DFT results

crystal & space group & functional & result \\
\hline
trigonal ordered Cs0.5Li1.5Pt3 & No. 162 & r²SCAN & E_form -0.53 eV/atom \\
tetragonal F5 Pb2 Rb1 & No. 140 & r2SCAN+rVV10 & density 6.77 g/cm³; energy relative to the most stable decomposition products 62 meV/atom; cohesive energy 4.05 eV/atom \\